DFT results

We ran r2SCAN meta-GGA on Ge substituting for B in calcite-type gallium borate (1 out of 8) and found that its net spin magnetization integrated over the cell is 1 μB.
We ran DFT (PBE) on a neutral Ga monovacancy (site 2 of 2) in AlGa₂N₃ [P6₃mc, hexagonal] (calculated in a cell of 48 atoms) (remark: doubtful) and found that its net spin magnetization integrated over the cell is 2.981 μB.
When a neutral Ga-on-P antisite (next to 4 Al) in GaAl4P5 [Imm2] (30-atom cell) is calculated with PBEsol+D3 (remark: doubtful: the moment doesn't fit the electron count, so bands are partly filled on this k-mesh), the net spin magnetization integrated over the cell is 1.54 μB and the maximum spin magnetic moment on a single atom is 0.437 μB.
When a neutral interstitial Cu atom in PbCl₂ (lead chloride) [Fm-3m, cubic] (calculated in a cell of 24 atoms) is calculated with r2SCAN meta-GGA, the net spin magnetization integrated over the cell is 0.999 μB and the maximum spin magnetic moment on a single atom is 0.241 μB.
We ran DFT (PBEsol) on Mn substituting for Li (2-fold site) in Li3N [P6/mmm] (under +1% of biaxial strain in the (0001) plane, 1 in 24) and found that its net spin magnetization integrated over the cell is 4 μB and its maximum spin magnetic moment on a single atom is 3.496 μB.
We ran LAK on a neutral Al monovacancy in ScAlO₃ (scandium aluminate) [R3c, rhombohedral] (calculated in a cell of 40 atoms) and found that its net spin magnetization integrated over the cell is 3 μB and its maximum spin magnetic moment on a single atom is 0.442 μB.
When a neutral W monovacancy in 2H-tungsten diselenide (24-atom supercell at +0.8% (0001) epitaxial strain) is calculated with DFT (PBE) (remark: doubtful: the moment doesn't fit the electron count, so bands are partly filled on this k-mesh), the net spin magnetization integrated over the cell is 0.689 μB and the maximum spin magnetic moment on a single atom is 0.103 μB.
We ran r2SCAN+rVV10 on a neutral Ga monovacancy in ordered In₀.₇₅Ga₀.₂₅Se [P3m1, trigonal] (calculated in a cell of 32 atoms) (remark: doubtful) and found that its net spin magnetization integrated over the cell is 1 μB.
We ran RPBE on O substituting for F in H4AsF [P63mc] (1 in 6) and found that its net spin magnetization integrated over the cell is 1 μB and its maximum spin magnetic moment on a single atom is 0.422 μB.
When a neutral C monovacancy (site 3 of 5) in ordered Sn₀.₂Si₀.₈C [Cm, monoclinic] (calculated in a cell of 30 atoms) is calculated with DFT (PBE) (remark: doubtful: the moment doesn't fit the electron count, so bands are partly filled on this k-mesh), the net spin magnetization integrated over the cell is 1.362 μB and the maximum spin magnetic moment on a single atom is 0.148 μB.
When P substituting for O in stishovite (SiO2) [P42/mnm] (1 in 16) is calculated with LAK, the net spin magnetization integrated over the cell is 1 μB and the maximum spin magnetic moment on a single atom is 0.443 μB.
We ran PBE+D3(BJ) on Cl substituting for Se (site 8 of 8) in ordered In₀.₁₂₅Ga₀.₈₇₅Se [Pm, monoclinic] (6.25% Cl doping) (remark: doubtful: the moment doesn't fit the electron count, so bands are partly filled on this k-mesh) and found that its net spin magnetization integrated over the cell is 0.778 μB and its maximum spin magnetic moment on a single atom is 0.088 μB.